r2SCAN meta-GGA predicts that AsRh4Sn3Sr2 (P-4m2) has a shear modulus G of 30.8 GPa, a Young modulus of 84.0 GPa, a Poisson ratio (ν) of 0.36, a theoretical density of 7.88 g/cm^3, a hydrostatic bulk modulus of 102 GPa and an A^U of 0.09. r2SCAN+U gives AuF6Mn (C2/c) a shear modulus G of 13.4 GPa, a Young modulus of 35.9 GPa, a Poisson ratio (ν) of 0.34, a theoretical density of 5.63 g/cm^3, a hydrostatic bulk modulus of 29.5 GPa and an A^U of 6.3. r2SCAN+rVV10 gives BaCuLaTe3 (Pnma) a shear modulus G of 19.4 GPa, a Young modulus of 49.6 GPa, a Poisson ratio (ν) of 0.28, a theoretical density of 6.03 g/cm^3, a hydrostatic bulk modulus of 36.6 GPa and an A^U of 0.83. r2SCAN meta-GGA gives B2MoZr (Amm2) a shear modulus G of 179 GPa, a Young modulus of 430 GPa, a Poisson ratio (ν) of 0.20, a theoretical density of 7.40 g/cm^3, a hydrostatic bulk modulus of 238 GPa and an A^U of 0.17. r2SCAN meta-GGA predicts that Y3ScP4 (P2/c) has a shear modulus G of 64.5 GPa, a Young modulus of 157 GPa, a Poisson ratio (ν) of 0.22, a theoretical density of 4.12 g/cm^3, a hydrostatic bulk modulus of 92.0 GPa and an A^U of 0.34. r2SCAN meta-GGA gives B2H2In2Na2O18P4 (P21/c) a shear modulus G of 38.3 GPa, a Young modulus of 96.7 GPa, a Poisson ratio (ν) of 0.26, a theoretical density of 3.53 g/cm^3, a hydrostatic bulk modulus of 66.7 GPa and an A^U of 0.24. When B2H2In2Na2O18P4 (monoclinic) is measured, the density is 3.513 g/cm³ (calculated from X-ray cell). r2SCAN meta-GGA gives GdCoGe (Pnma) a shear modulus G of 59.0 GPa, a Young modulus of 142 GPa, a Poisson ratio (ν) of 0.20, a theoretical density of 8.75 g/cm^3, a hydrostatic bulk modulus of 77.4 GPa and an A^U of 0.74. r2SCAN meta-GGA gives MnNiV6 (Pm-3) a shear modulus G of 102 GPa, a Young modulus of 257 GPa, a Poisson ratio (ν) of 0.26, a theoretical density of 6.87 g/cm^3, a hydrostatic bulk modulus of 181 GPa and an A^U of 0.18. r2SCAN meta-GGA predicts that GaHfTa (Fmmm) has a shear modulus G of 111 GPa, a Young modulus of 272 GPa, a Poisson ratio (ν) of 0.22, a theoretical density of 13.2 g/cm^3, a hydrostatic bulk modulus of 164 GPa and an A^U of 0.18. r2SCAN meta-GGA predicts that Ag2MgSc4Zn (R-3m) has a shear modulus G of 33.6 GPa, a Young modulus of 87.8 GPa, a Poisson ratio (ν) of 0.31, a theoretical density of 4.97 g/cm^3, a hydrostatic bulk modulus of 75.8 GPa and an A^U of 1.1. r2SCAN meta-GGA gives IrLaNiPSn (P4/nmm) a shear modulus G of 85.7 GPa, a Young modulus of 215 GPa, a Poisson ratio (ν) of 0.25, a theoretical density of 9.98 g/cm^3, a hydrostatic bulk modulus of 145 GPa and an A^U of 0.17. r2SCAN+rVV10 gives Bi4La2Mg (P-4m2) a shear modulus G of 24.6 GPa, a Young modulus of 63.0 GPa, a Poisson ratio (ν) of 0.28, a theoretical density of 8.29 g/cm^3, a hydrostatic bulk modulus of 43.7 GPa and an A^U of 1.6.